Crystal & Space group & System & experimental value & Functional & Remark & Calculated bandgap [eV] \\
\hline
ScGe2SbTe5 & P3m1 & +1% biaxial strain in the (0001) plane & - & rev-vdW-DF2 & - & 0.38 \\
Ir$_9$Mo & P$\bar{6}$m2 & - & - & PBEsol & - & 0.00 \\
Al$_2$AsGaSb$_2$ & Pm & +2.25% shear, axes [010] and [100] & - & GW (G0W0 from PBEsol) & - & 0.97 \\
O$_4$SiZr & P$\bar{4}$m2 & external pressure of 3 GPa & O4SiZr (phase not stated) at ambient pressure: band gap = 6.5 eV & B3LYP & - & 4.25 \\
Ba$_2$NbO$_6$Pb & P4/mmm & external pressure of 2.5 GPa & - & PBEsol & - & 0.00 \\
In2AlP3 & I-4m2 & - & - & r²SCAN & - & 1.85 \\
Ge$_7$Si$_5$ & P3m1 & -3% isotropic strain within the (10$\bar{1}$0) plane & - & GFN1-xTB (tight binding) & - & 0.00 \\
PbB2SnO6 & R-3 & - & - & HSE06@PBE & - & 4.88 \\
ordered In$_{0.4}$Ga$_{0.2}$Al$_{0.4}$As & R3m & -3% isotropic strain within the (11$\bar{2}$0) plane & - & PBE0 & - & 1.65 \\
PdNi6Cu2Sn3 & P-3m1 & at 1.5 GPa & - & r²SCAN & - & 0.00 \\
GeO$_7$SiY$_2$ & Cm & +0.5% isotropic strain within the (010) plane & - & HSE06@PBE & - & 6.14 \\
In$_3$Na$_5$O$_4$ & Cmmm & - & - & PBE & - & 0.00 \\
ZnSiO$_3$ (zinc metasilicate) & Ibam & - & - & HSE06@PBE & - & 5.29 \\
BaBiFeO$_6$Sr & F$\bar{4}$3m & external pressure of 6 GPa & - & PBEsol & not the ground state & 0.00 \\
CaMg & R$\bar{3}$m & atomic ordering with R$\bar{3}$m symmetry & - & PBE & - & 0.00 \\
CaCu5-type Co$_5$La & P6/mmm & - & - & SCAN & - & 0.00 \\
defect chalcopyrite CdGa2Te4 & I-4 & - & - & LDA & - & 1.00 \\
CdZnO2 & P3m1 & -0.75% biaxial strain in the (0001) plane & - & HSE06 & - & 1.45 \\
HfO$_3$Sn & R$\bar{3}$ & -3% isotropic strain within the (0001) plane & - & HSE06 & - & 2.69 \\
antiperovskite ClNa$_3$O & - & +1% isotropic strain within the (111) plane & - & PBEsol+D3(BJ) & - & 2.16 \\
AlGaPAs & Pm & - & - & HSE06@PBE & - & 2.02 \\
CuScO2 & P4/mmm & - & CuScO2 (phase not stated): optical gap = 3.3 eV & LDA & - & 0.00 \\
GeO$_8$Zr$_3$ & C2/m & - & - & HSE06@PBE & - & 3.89 \\
BrMn$_2$P & P3m1 & - & - & PBEsol & - & 0.00 \\